According to GGA-PBEsol, Zn2Ca2SiAs [P-6m2, No. 187] has a lowest q = 0 optical phonon frequency ν_opt (minus sign if imaginary) of -44.51 cm^-1.
According to DFT-LDA, yttrium indium nitride (Y3InN) [Pm-3m, No. 221] has a lowest q = 0 optical phonon frequency ν_opt (minus sign if imaginary) of 116.1 cm^-1.
At the Stillinger-Weber (force field) level, Zn2SeTe [Pmn21, No. 31] shows a K0 of 73 GPa.
According to DD-r2SCANH, Cs2CdZrO4 [I-4] has a calculated smallest direct gap of 6.159 eV.
At the DFT-LDA level, Sr2Ge3Al [P-6m2, No. 187] shows a formation enthalpy of -0.5 eV per atom.
According to MS1, barium gallium oxide (Ba3Ga2O6) [I4/mmm, No. 139] has a hole effective mass mh* harmonically averaged over directions of 1.220 m₀.
At the r2SCAN meta-GGA level, rubidium sodium lithium sulfide (Rb2NaLiS2) [P-4m2, No. 115] shows a calculated energy gap of 3.2 eV.
At the r2SCAN+D4 level, Bi3O4Cl [P4/mmm, No. 123] (remark: without LO-TO splitting) shows a highest optical phonon frequency at Γ of 515 cm^-1.
At the optB86b-vdW level, Al3B2P3Sb2 [R3m] (on the lattice of Al3B2P3As2) shows a calculated energy gap of 0.0 eV.
According to PET-MAD-S 1.6 (machine-learned potential), copper mercury lead sulfide (Cu2HgPbS4) [I-42m, No. 121] has a K0 of 65 GPa.
According to HSE12s, scandium nickel silicide (Sc2Ni2Si) [Immm, No. 71] (-0.75% biaxial strain parallel to (001)) has a density of states N(E) averaged over approximately EF ± 0.2 eV of 0.500 states/eV per atom, a total energy per atom referenced to zero strain of 1.422 meV/atom and a ⟨σ∥⟩ (tension positive) of -1.940 GPa.
At the PET-OMat-S (machine-learned potential) level, Na2SrSnI6 [R3] shows a formation enthalpy of -1.3 eV per atom.
According to MACE-MPA-0 (machine-learned potential), YBaNO [P4/mmm, No. 123] (remark: without LO-TO splitting) has a highest optical phonon frequency at Γ of 342 cm^-1.
At the PBEsol+DMFT level, HP-SnPdLa (uniaxial strain ∥ [11-20]: +3%) shows a calculated energy gap of 0.0 eV.
At the r2SCAN meta-GGA level, trititanium aluminide [Pmmn, No. 59] shows a density of 4.256 g/cm3, an average distance from each atom to its closest neighbor of 2.782 Å, an a-axis length of 4.649 Å, a cell parameter along the b axis of 5.586 Å, a unit cell dimension c of 5.125 Å and a shortest Al–X distance (X any atom) of 2.797 Å. When Ti3Al (P63/mmc) is measured, the density is 4.2 g/cm³.
According to GW (G0W0 from r2SCAN), Ca2SnO4 [Pnma] has a calculated energy gap of 4.6 eV. In experiments on Ca2SnO4 (Pbam), the band gap is 5.05 eV.